Calculated properties

- InTe, sheet: PBE valence band maximum below the vacuum level 5.06 eV
- CuAlI4, two-dimensional (2D) nanosheet: PBE+D3(BJ) valence band maximum below the vacuum level 4.72 eV
- MoSe2, sheet: HSE06@PBE valence band maximum below the vacuum level 5.39 eV
- Ga4Te2SeS, sheet, -2.4% biaxial strain in its plane: HSE06@PBE (remark: doubtful) valence band maximum below the vacuum level 5.49 eV
- Pt2S3Se, sheet: HSEsol (remark: doubtful) valence band maximum below the vacuum level 6.55 eV
- CIPSe (CuInP2Se6), two-dimensional (2D) nanosheet, +2% uniaxial strain along the shortest lattice vector: PBEsol valence band maximum below the vacuum level 5.05 eV
- ZrSSe, sheet: HSE06 (remark: doubtful) valence band maximum below the vacuum level 6.30 eV
- CaCdCl4, two-dimensional (2D) nanosheet, uniaxially strained in-plane by +3%, normal to a shortest lattice vector, remaining dimensions unchanged: RPBE valence band maximum below the vacuum level 7.97 eV